{"compound": "otherwise H-terminated Si(110)", "system": "band of the Si-H stretch of SiH bonded to three Si (one mode per cell) at the reacting site after the step SiH3* → SiH* + H2(g) (at two bonded surface atoms (Si-SiH3 and Si-H)), 1.3 nm² surface cell", "method": "r2SCAN+rVV10", "remark": "the product may have lower forms", "mean length of the stretching bonds [Å]": 1.492, "Cartesian force constant between the bond's two atoms (along the bond) [eV/Å²]": 16.0}
{"compound": "alpha-cristobalite SiO₂ (101) surface carrying 4.9 × 10¹⁴ single silanols/cm²", "system": "band of the Hf-O stretch of OH bonded to Hf (the 3rd highest in wavenumber of 3 such; 2 modes per cell) at the reacting site before the step Hf-O-H* + ZrCl4 → Hf-O-ZrCl3* + HCl (earlier: HfCl4 binds at O-H and loses Cl as HCl, then H2O replaces the grafted group's Cl with OH, releasing HCl (three times)), 1.6 nm² surface cell", "method": "r2SCAN+rVV10", "mean length of the stretching bonds [Å]": 2.013, "Cartesian force constant between the bond's two atoms (along the bond) [eV/Å²]": 15.4, "share of the named motion in the band [%]": 62}